Simulation summary

- Ca$_{3}$MgPt$_{8}$ (space group R3m), elements: metals: r²SCAN minimum site-exchange energy of two unlike atoms 0.09 eV
- ZnIn$_{2}$SnP$_{4}$ (space group I$\bar{4}$), elements: metals: r²SCAN minimum site-exchange energy of two unlike atoms 0.23 eV
- PdHg (space group P2$_{1}$3): r²SCAN minimum site-exchange energy of two unlike atoms 0.51 eV
- Ni$_{5}$Ge$_{3}$ (space group C2/c): r²SCAN (remark: another defect is cheaper) minimum site-exchange energy of two unlike atoms 2.15 eV
- InAsS4 (space group I-4): r2SCAN+rVV10 minimum site-exchange energy of two unlike atoms 1.91 eV
- hexagonal iron germanide (space group P6/mmm), elements: metals: r²SCAN (remark: another defect is cheaper) minimum site-exchange energy of two unlike atoms 2.88 eV
- GaAlP$_{2}$ (space group P$\bar{4}$m2): r²SCAN minimum site-exchange energy of two unlike atoms -0.01 eV
- B20 osmium monosilicide: r²SCAN minimum site-exchange energy of two unlike atoms 1.91 eV
- Re3Ni (space group P63/mmc): r2SCAN+rVV10 minimum site-exchange energy of two unlike atoms 1.77 eV
- MgAuSb (space group F$\bar{4}$3m): r²SCAN minimum site-exchange energy of two unlike atoms 1.77 eV
- Cs$_{3}$AuSn$_{4}$ (space group Pmmn): r²SCAN minimum site-exchange energy of two unlike atoms 1.46 eV
- Mn2Al2As (space group C2/m): r²SCAN minimum site-exchange energy of two unlike atoms 0.03 eV